Calculated properties

- RuAl in Pm-3m, No. 221, step running along the [001] direction on the (110) facet, unreconstructed, monatomic height: LDA on rescaled PBEsol geometries (remark: not checked against measurements; fitted to a few narrow terraces) step-step repulsion strength A (energy per length A/w² at step spacing w) 826 meV Å
- Rh in Fm-3m, No. 225, step running along the [010] direction on the (100) facet, unreconstructed, monatomic height: LDA on rescaled PBEsol geometries (remark: not checked against measurements; not resolved from the numerical error) step-step repulsion strength A (energy per length A/w² at step spacing w) 121 meV Å
- Cu in Fm-3m, No. 225, step running along the [001] direction on the (110) facet, unreconstructed, monatomic height: PBEsol (remark: not checked against measurements; not resolved from the numerical error) step-step repulsion strength A (energy per length A/w² at step spacing w) 25 meV Å